We ran LC-ωPBE-D3(BJ)/SMD//B3LYP-D4 with no outer waters on the aqueous conversion of [Cu(C2O4)(H2O)]⁻ (distorted T-shaped, singlet, ligand bound by 2 carboxyl O) to [Cu(C2O4)(H2O)2]⁻ (tetrahedral, singlet, ligand bound by 2 carboxyl O) (balanced by liquid water; ligand, in any protonation state: oxalate) (remark: not checked against measurements) and found that its standard Gibbs energy change at 25 °C is 17.3 kJ mol⁻¹.